Calculated properties

Q: What does LAK + Landauer transport give for the Cu impurity in a Σ7 [1̄11](321) symmetric tilt boundary of BCC Mo (on Mo sites, solute coverage 5.38 atoms/nm²) (remark: the same calculation in r2SCAN missed its lab check on pure metals' clean boundaries; may not be converged)?
A: The Δγ_GB (specific resistance change from the clean GB) is 0.29 fΩ m², the AR is 1.09 fΩ m², the electron reflection coefficient R (mean) is 55.6 % and the G/A (Landauer) is 0.5091 ×10¹⁵ S/m².

Q: What does ωB97M-V/C-PCM//B3LYP-D4 give for the HF₂⁻-induced splitting of the Si–N bond of the water-solvated silicon nitride cluster Si(NHSiH₃)₂F-NHSiH₃ (3 additional explicit water molecules, 1 M etchant, associative mechanism) (remark: this method missed its lab check; ωB97M-V's Si-N barriers are far below those from measured etch rates)?
A: The largest free energy barrier at 25 °C measured from the reactants or any preceding minimum is 44.3 kJ/mol and the log10 of the pseudo-first-order Eyring rate constant per bond in s⁻¹ at 25 °C and 1 mol/L etchant is 5.0.